DFT results

## tetragonal Mg5Rh2AgIn2 (P4/mbm)
r2SCAN meta-GGA results
field gradient Vzz (Rh): 2.14 ×10²¹ V/m²
field gradient's asymmetry (Rh): 0.09
field gradient Vzz (Ag): -4.03 ×10²¹ V/m²
field gradient's asymmetry (Ag): 0.00
field gradient Vzz (In): -18.4 ×10²¹ V/m²
field gradient's asymmetry (In): 0.16

## tetragonal MgInCrO4 (P4_122)
r2SCAN+U shifted to the HSE06 gap results
refractive index at long wavelengths: 1.93
electronic permittivity: 3.72
refractive index at 589 nm: 1.97
birefringence at long wavelengths: 0.003
birefringence at 589 nm: 0.003
Abbe number: 35

## green phase BaSm2CuO5
r2SCAN+U results
remark: 4f levels left out
energy above hull: 0.0 meV/atom
density: 7.43 g/cm³
net moment without 4f moments: 0.00 μB per formula unit

## triclinic Pt7Cu4 (P1)
r2SCAN meta-GGA results
states at the Fermi level per eV per atom of its element (Pt 5d): 1.27
states at the Fermi level per eV per atom of its element (Cu 3d): 0.33

## CuZn2GaSe4 (R3m)
r2SCAN meta-GGA results
interband ε2 (3 eV): 2.9
interband ε2 (5 eV): 9.3

## monoclinic Cs5BaTaP4 (Cc)
r2SCAN+rVV10 results
mean Bader charge (Cs): 0.69 e
mean Bader charge (Ba): 1.36 e
mean Bader charge (Ta): 1.56 e
mean Bader charge (P): -1.60 e

## orthorhombic YZrRu6B4 (Pmmm)
r2SCAN meta-GGA results
states at the Fermi level: 0.73 per eV per atom

## rhombohedral Li2MgZnF6 (R3)
r2SCAN meta-GGA results
electron effective mass: 0.63 m_e

## trigonal NaRaRhF6 (P312)
r2SCAN meta-GGA results
energy above hull: 0.0 meV/atom
cohesive energy: 4.34 eV/atom
density: 4.95 g/cm³
formation energy with spin-orbit coupling: -2.873 eV/atom

## orthorhombic SrGdCuTe3 (Cmcm)
r2SCAN+rVV10 results
electron mass (along a): 0.27 m_e
electron mass (along b): 1.0 m_e
electron mass (along c): 2.2 m_e

## orthorhombic CaY2Au3In3 (Amm2)
r2SCAN meta-GGA results
electrons per atom (filled shells, In 5p): 2.5
band centre from the Fermi level (filled shells, In 5p): -2.60 eV

## trigonal silicon monotelluride (SiTe) (P-3m1)
r2SCAN+rVV10 results
mean Bader charge (Si): 0.42 e
mean Bader charge (Te): -0.42 e

## rhombohedral CaPtH6 (R-3m)
r2SCAN meta-GGA results
nearest neighbours (Pt–H): 1.63 Å
nearest neighbours (Ca–H): 2.56 Å

## half-Heusler ErPtBi
r2SCAN meta-GGA results
absorption of a small sphere in water (400 to 700 nm): 10 μm²/μm³
absorption of a small sphere in water (700 to 1350 nm): 2.5 μm²/μm³

## In2MoO4(TeO3)2 (P21/c)
r2SCAN+rVV10 results
distance to the next valence band: 0.00 eV

## tetragonal Cr3P (I-4)
r2SCAN meta-GGA results
bulk modulus: 109 GPa

## orthorhombic ZrPtAu (Cmcm)
r2SCAN meta-GGA results
unscreened plasma energy of free electrons: 4.53 eV
least unscreened plasma energy over polarisations: 4.33 eV
lowest plasmon: 12.14 eV
sunlight absorbed by an opaque piece: 54 %
daylight through a 10 nm film: 26 %
width of hyperbolic range: 0.00 eV

## monoclinic Ba3PtAs (P2_1/c)
r2SCAN+rVV10 results
calculated band gap: 0.00 eV

## rhombohedral Rb2PtNp3O12 (R-3m)
r2SCAN meta-GGA results
energy above hull: 34 meV/atom
cohesive energy: 5.51 eV/atom
density: 6.75 g/cm³
formation energy with spin-orbit coupling: -2.547 eV/atom

## TiMn3Ir2Al2 (P-4m2)
r2SCAN + spin-orbit coupling results
magnetic anisotropy constant: -5.86 MJ/m³
magnetic anisotropy energy: -1.4 meV per magnetic atom

## orthorhombic TlBa2Cu2AmO7 (Pmm2)
r2SCAN+U results
plasma frequency: 0.32 eV
rms Fermi velocity: 0.90 ×10⁵ m/s
resistivity times mean free path: 539 ×10⁻¹⁶ Ω m²
lowest plasma frequency: 0.01 eV
highest plasma frequency: 0.39 eV
resistivity times mean free path along best axis: 357 ×10⁻¹⁶ Ω m²

## orthorhombic Hf3SiN (Cmcm)
r2SCAN meta-GGA results
mean Bader basin volume (Hf): 14.8 Å³
mean Bader basin volume (Si): 22.7 Å³
mean Bader basin volume (N): 11.9 Å³

## monoclinic C10H8O4 (C2/c)
r2SCAN+rVV10 results
nearest neighbours (H–O): 1.01 Å
nearest neighbours (C–H): 1.08 Å
nearest neighbours (C–O): 1.24 Å
nearest neighbours (C–C): 1.45 Å

## tetragonal HfRhAl5 (P4/mmm)
r2SCAN meta-GGA results
formation energy: -0.63 eV/atom